DFT results

We ran HSE06 on r2SCAN geometries on an O atom (bonded to 4 Zn at 1.87 to 1.94 Å) in amorphous InGaZnO4 cooled from the melt at 270 K/ps (quenched structure 5, no defects) (remark: such values missed their lab check; a learned potential made the glass) and found that its quadrupole coupling C_Q of ¹⁷O is 0.67 MHz.